DFT results

| crystal | space group | system | theory | result | lab value |
|---|---|---|---|---|---|
| Ba3Tm2S6 | R-3c | - | DFT (r2SCAN) | electronic permittivity by r2SCAN 5.15 | - |
| WTcCl7 | C2/m | - | r2SCAN+U | net moment 0.0 μB per atom | - |
| TiCu2P2 | P-3m1 | - | DFT (r2SCAN) | energy of formation -0.6 eV per atom | - |
| ordered W0.5Mo0.5Te2 | P-6m2 | - | DFT (r2SCAN) | net moment 0.0 μB per atom | - |
| alpha-MnSe | Fm-3m | - | a test of r2SCAN+rVV10's magnetic order (no splitting calculated) | mean altermagnetic splitting in HSE06 0.000 eV | - |
| ordered Cs0.5K0.5Au | C2/c | - | DFT (r2SCAN) | volume 36 Å³ per atom | - |
| TiSiO4 | F-43m | - | hybrid DFT (HSE06) | calculated least direct gap 6.10 eV | - |
| Rh2TaSbO8 | Cmm2 | - | hybrid DFT (HSE06) | calculated band gap 2.4 eV | - |
| Li7CuFe2O10 | P-1 | - | r2SCAN+U | volume 8 Å³ per atom | - |
| K2CoF6 | Fm-3m | - | hybrid DFT (HSE06) | calculated band gap 4.0 eV | - |
| Na3Mn2O5 | P-1 | gap: HSE06, wavelength: 589, thickness: 500 | r2SCAN+U | calculated Kane energy of the transition across the least direct gap 0.03 eV | - |
| Sb2O3 | C2/c | - | DFT (r2SCAN) | density 5.74 g/cm³; energy above competing phases 20 meV/atom; cohesive energy 4.11 eV/atom | Sb2O3 (phase not stated): density 5.76 g/cm³, cohesive energy 4.14 eV per atom (heats of formation) |
| (C4H6N2)Br2 | C2/m | - | r2SCAN+D4 | net moment 0.0 μB per atom | - |
| La6Pd2Bi | Immm | - | a learned potential, which relaxed it where DFT didn't | volume, as a learned potential alone relaxes it 30.76 Å³ per atom; formation energy, as a learned potential alone relaxes it -0.566 eV per atom; energy above rivals, as a learned potential alone relaxes it 94 meV per atom | - |
| KGdSnTe4 | P2_1 | - | r2SCAN+rVV10 | volume 36 Å³ per atom | - |
| KTaV2O8 | P-3m1 | ISPIN = 1 | DFT (r2SCAN) | bulk modulus 40 GPa | - |